Computed values

1. elementary step *SiH2F2 → *SiH2F + *F on the Si/Ti-terminated (131) facet of TiSi2 (C54 structure, a < b < c): harmonic transition-state theory on RPBE//rev-vdW-DF2 log10 k_fwd (s⁻¹) at 200 °C 10.5, log10 k_fwd (s⁻¹) at 300 °C 10.9, log10 k_fwd (s⁻¹) at 400 °C 11.1, log10 of the reverse reaction rate per site in s⁻¹ at unit coverages and 300 °C 1.5, log10 of the reaction probability per gas-surface collision at 300 °C -1.3
2. the reaction Ta(NH2)I2* → Ta(NH)I2* + H* on N-terminated ε-TaN(10-11): harmonic transition-state theory on RPBE//rev-vdW-DF2 log10 k_fwd (s⁻¹) at 200 °C 3.6, log10 k_fwd (s⁻¹) at 300 °C 5.2, log10 k_fwd (s⁻¹) at 400 °C 6.3, log10 of the reverse reaction rate per site in s⁻¹ at unit coverages and 300 °C -7.3
3. reaction Ru(Me-amd)(CO)* → Ru(CO)* + Me-amd* on Ru(10-11), Me-amd: N,N'-dimethylacetamidinate: harmonic transition-state theory on optB88-vdW//rev-vdW-DF2 (remark: the same calculation in rev-vdW-DF2 missed its lab check on barriers; close to its periodic image, so may depend on the cell's size) log10 k_fwd (s⁻¹) at 200 °C 10.6, log10 k_fwd (s⁻¹) at 300 °C 11.3, log10 k_fwd (s⁻¹) at 400 °C 11.8
4. NH3(a) → NH2(a) + H(a) on the Si-terminated (111) face of CoSi2: harmonic transition-state theory on rev-vdW-DF2 (remark: this method missed its lab check on barriers; a stray imaginary mode, so a lower structure may lie near) log10 k_fwd (s⁻¹) at 200 °C 5.4, log10 k_fwd (s⁻¹) at 300 °C 6.8, log10 k_fwd (s⁻¹) at 400 °C 7.7, log10 of the reverse reaction rate per site in s⁻¹ at unit coverages and 300 °C 3.8, log10 of the reaction probability per gas-surface collision at 300 °C -1.9